First-principles data

formula & space group & system & experiment & method & remark & result \\
\hline
CaCdAsI & Pmm2, #25 & - & - & DFT (PBE) & - & cell volume per atom 39.8 Å³ per atom \\
WMoSi$_{4}$ & C2/m, #12 & (100) surface plane, 4.1 Å thick film & - & DFT (PBE) & - & mean NN distance 2.523 Å; film thickness measured between the outermost atomic centers 2.323 Å; minimum atomic pair distance r$_{min}$ 2.493 Å \\
Nb$_{2}$AsP & Imm2, #44 & (100) surface plane, 6.7 Å thick film & - & optB88-vdW & doubtful: it includes the strain energy of another functional's geometry & surface energy γ 2.46 J m⁻² \\
Nb$_{6}$Si$_{2}$CN$_{3}$ & Amm2, #38 & - & - & PET-MAD-S 1.6 (machine-learned potential) & - & Voigt–Reuss–Hill shear modulus 92.49 GPa; Hill-averaged Young's modulus 240.8 GPa; frequency of the highest optical mode at Γ in the computed cell 541.1 cm^-1; Poisson's ratio (Voigt–Reuss–Hill average) 0.302; isotropic aggregate V$_{P}$ 6.777 km s⁻¹; speed of sound (shear waves, polycrystal) 3.609 km s⁻¹ \\
In$_{3}$GaSe$_{4}$ & Cm, #8 & - & - & PBEsol+D3(BJ) & - & theoretical direct band gap 0.236 eV \\
Ti$_{2}$Ni$_{2}$GeSi & P2$_{1}$/m, #11 & - & - & r2SCAN meta-GGA & doubtful: the average over energy may be far from the value at the Fermi level itself, and can even change the other way & electronic DOS in a window of about ±0.4 eV centered on the Fermi energy 0.489 states/eV per atom \\
BiSb$_{3}$Se$_{2}$Te$_{4}$ & Cm, #8 & 2D sheet, number of layers: 1 & - & PBE0@PBE & - & electron affinity 3.85 eV \\
gallium(III) phosphide (GaP) & - & (110) surface plane, 15.6 Å thick film & bulk GaP (sphalerite, F-43m): smallest direct gap 2.9 eV & HSE06@PBE & - & theoretical direct band gap 2.510 eV \\